crystal & space group & theory & remark & net magnetization [μB per atom] \\
\hline
Al$_2$Li$_2$Si & Fdd2 & r²SCAN & - & 0.00 \\
TbNiSi3 & Cmmm & r²SCAN & 4f moments left out & 0.00 \\
LaAgI$_4$O$_{12}$ & Cc & r²SCAN+D4 & - & 0.00 \\
MgSb2O6 & P-31m & HSE06 & - & 0.00 \\
L12 InMg$_3$ & - & r²SCAN & - & 0.00 \\
RuAsSe & P21/c & r²SCAN+rVV10 & - & 0.00 \\
Co$_4$ScYSi$_2$B$_2$ & P4/mmm & r²SCAN & - & 0.00 \\
hexagonal YAlO3 & P63/mmc & r²SCAN & - & 0.00 \\
InCoAc$_2$O$_6$ & R-3 & r²SCAN+U & - & 0.00 \\
monoclinic yttrium oxytungstate & - & r²SCAN+rVV10 & - & 0.00 \\
HgRb$_2$S$_2$ & Pbam & r²SCAN+rVV10 & - & 0.00 \\
InZrS2 & P63/mmc & r²SCAN & - & 0.00 \\